- tetragonal (P42/nmc) ZrO₂ co-doped with 3.12 at.% Si and 3.12 at.% Ce (cation basis), unstressed, disorder represented by a single Zr₃₀SiCeO₆₄ quasirandom cell: HSE06 on r2SCAN+rVV10 geometries (remark: not checked against measurements) E_HOMO − E_HOMO(polar Pca2_1 phase), anion-aligned -0.16 eV, conduction band minimum relative to that of the polar Pca21 phase (aligned at the anions) 0.06 eV
- extra carbon atom in an interstitial position near the Al₂O₃/SiC(0001) boundary (4H polytype), a-Al₂O₃/4H-SiC(0001) Si-face, interface 1, 1.1 Å into the a-Al₂O₃, q = +2: 1 Al + 2 O neighbours, q = -2: 3 Al + 1 O neighbours: HSE06 (remark: one site in one model; a metastable level; includes a wider rearrangement of the stack; the defect moves or rebonds away from this site; not converged with the cell's size; its depth differs with its charge; this method missed its lab check) (-1/-2) charge transition level above the VBM of 4H-SiC 1.78 eV, E_C − ε(-1/-2) of 4H-SiC 1.35 eV, (-1/-2) charge transition level above the VBM of amorphous Al₂O₃ 3.49 eV, conduction band minimum of amorphous Al₂O₃ minus the (-1/-2) charge transition level 1.94 eV
- corundum (Al₂O₃), carbon-yttrium pair (C(O)–Y(Al)), charge +1, spin 1/2, about C1 symmetry, nucleus: Al with 5 O at 1.84 to 1.99 Å and 1 C at 1.98 Å, 1.98 Å from the atom with the most spin: PBEsol on HSE06 geometries (remark: a lower, rearranged state exists) quadrupole coupling constant C_Q(²⁷Al) -10.2 MHz, Voronoi atomic spin population ρ 0.002 electrons
- interstitial H near the interface of SiO₂ on Si₀.₅Ge₀.₅(001) strained to Si, within amorphous SiO₂, 0.6 Å off interface 1, attached to 1 Si in charge state q = +1, to 1 Si in charge state q = -1: HSE06 (remark: one site in one model; includes a wider rearrangement of the stack; its rebonding leaves an atom further out short of a bond; this method missed its lab check) thermodynamic charge transition level ε(+1/0) referenced to the Si₀.₅Ge₀.₅ valence band maximum 0.45 eV, conduction band minimum of Si₀.₅Ge₀.₅ minus the (+1/0) charge transition level 0.29 eV, (+1/0) charge transition level above the VBM of amorphous SiO₂ 4.48 eV, conduction band minimum of amorphous SiO₂ minus the (+1/0) charge transition level 2.99 eV, thermodynamic charge transition level ε(0/-1) referenced to the Si₀.₅Ge₀.₅ valence band maximum 0.69 eV, conduction band minimum of Si₀.₅Ge₀.₅ minus the (0/-1) charge transition level 0.04 eV
- Sn substituting for Ga, with H added, near the a-HfO₂/a-InGa₃Zn₂O₈ interface, 1.2 Å deep in a-InGa₃Zn₂O₈, measured from interface 1: r2SCAN (remark: one site in one model; includes a wider rearrangement of the stack; not checked against measurements) passivation reaction energy referenced to H₂ molecules, with the Fermi level at mid-gap of amorphous InGa₃Zn₂O₈ (negative = exothermic) -1.74 eV
- C₂SiTi₃ [P6₃/mmc], bound O–vacancy pair, with the vacancy on the Ti site,, lowest in energy of the symmetry-distinct Ti sites, O–Ti coordination number 3, one Si atom shifted from Si site to Ti site: PBEsol on rescaled r2SCAN geometries (remark: not checked against measurements; the lowest interstitial has a host atom off its site, which may take a high barrier to reach; the lone vacancy reconstructs, with one Si atom moved from its own site to a site of Ti) E_b of interstitial O to the vacancy (no ZPE, E_b > 0 for attraction) 1.31 eV, zero-point-corrected vacancy binding energy E_bind of interstitial O (ZPE from r2SCAN, positive when binding is favorable) 1.29 eV
- initially clean m-ZrO₂(001) after O → 2 Br exchange at 0.9 O/nm² (rearranged structure), reaction O(surface) + 2 HBr(g) → 2 Br(surface) + H2O(g), 1.07 nm² surface cell: RPBE//r2SCAN+rVV10 (remark: not checked against measurements) avg. reaction energy, zero to current coverage -2.00 eV
- paratellurite (O₂Te), chromium at the tellurium position (Cr(Te)), Δμ_i = 0 for all elements, relative to the elemental phases: HSE06 (remark: a hybrid suits this metal reservoir poorly; not checked against measurements) formation energy E_f of the defect with charge -1 for a Fermi level at the top of the valence band -0.20 eV
- fluorinated monoclinic HfO2(001), with 7.6 bridging F per nm², F atom (bonded to Hf of the surface; F-surface Hf 1.90 Å) of reacted NF3 (split into NO (with O from the slab, with no bond to the surface) and 3 × F (on Hf)), coverage 0.95 per nm²: r2SCAN ΔSCF on r2SCAN+rVV10 geometries (remark: its lab check passed, but had no case like this; one of several forms of this termination; the surface is metastable, as it has a lower form; other products may be lower) F 1s binding energy (referenced to the vacuum level of the adsorbate-free surface, calibrated to one measured line) 689.73 eV
- cuprite (Cu₂O), zinc at the copper position (Zn(Cu)), charge -1, atom: Zn with 2 O at 1.98 Å and 1 Cu at 2.48 Å, part of the defect: r2SCAN ΔSCF (remark: such values missed their lab check, which had only other elements) initial-state component of the Zn 2p XPS chemical shift, referenced to zinc substituting for copper in the +1 charge state -2.13 eV
- amorphous InGaZnO_x (In/Ga/Zn molar ratio 3/2/1), O atom (bonded to 1 In and 2 Ga; 2.65 Å from the defect) at an O vacancy (charge 0; the missing O was bonded to 1 In, 1 Ga and 2 Zn; nearest metals In at 1.7 Å, Zn at 1.9 Å, Zn at 2.2 Å, Ga at 2.6 Å and In at 3.6 Å): HSE06 on r2SCAN geometries (remark: such values missed their lab check; a learned potential made the glass; includes a lasting rearrangement of the glass; the sign means little, as η is near 1) nuclear quadrupole coupling constant C_Q of ¹⁷O 4.98 MHz
- reaction Si2H6* → 2 SiH3* on Ni/Si-terminated NiSi(111) precovered with 6.9 Cl per nm², surface cell area 1.16 nm²: RPBE//rev-vdW-DF2 (remark: not checked against measurements) reaction energy for separately adsorbed reactants and products -0.13 eV
- Mn substituting for W next to O substituting for Se in free-standing single-layer 2H-WSe₂: rev-vdW-DF2 (remark: its spin or shape changed in this method; a lower bound, as the guest's own compounds aren't counted; not checked against measurements) E_form (neutral), W-rich, μ_Mn set by α-Mn, μ_O set by O₂ gas -1.18 eV, E_form (neutral), Se-rich, μ_Mn set by α-Mn, μ_O set by O₂ gas -1.92 eV
- hydroxylated (101) face of α-cristobalite SiO₂ with 4.9 OH nm⁻² present as single silanols, band of the Hf-Cl stretch of Cl bonded to Hf (one mode per cell) at the reacting site after the step Zr-O-H* + HfCl4 → Zr-O-HfCl3* + HCl (earlier: ZrCl4 binds at O-H and loses Cl as HCl, then H2O replaces the grafted group's Cl with OH, releasing HCl (three times)), cell area 1.6 nm²: r2SCAN+rVV10 (remark: the product may have lower forms; less sure, as it couples to atoms that were held) assigned motion's contribution to the vibrational band 65 %
- polar Pca2_1 HfO₂(001) slab between the (110) faces of two tungsten electrodes shorted together, 8 cation planes thick, bcc W strained to fit the film, abrupt single-domain model, polarization counted from cubic fluorite, with 1/2 H added for each outermost cation at its top interface, polarized toward the top interface: RPBE on r2SCAN+rVV10 geometries (remark: the same calculation in HSE06 missed its lab check) E_C − E_F at the interface that the polarisation points away from 1.71 eV, n-type Schottky barrier with polarisation pointing towards the interface 2.03 eV, Schottky barrier for holes Φ_Bp (P away from the contact) 2.86 eV, Schottky barrier for holes Φ_Bp (P toward the contact) 2.54 eV
- IrO₂ [P4₂/mnm], vacancy-mediated gallium diffusion, replacing iridium, with an iridium-site vacancy as its partner: RPBE on r2SCAN geometries (remark: the same calculation in r2SCAN missed its lab check) diffusion activation energy at constant vacancy concentration 4.15 eV